orthorhombic NiZrSi₂ (Pmn2₁); LDA; electronic density of states near the Fermi level (within about 0.2 eV) 0.301 states/eV per atom
C5H5NO3 (Pnma), at 4 GPa; rev-vdW-DF2; calculated band-gap energy 3.52 eV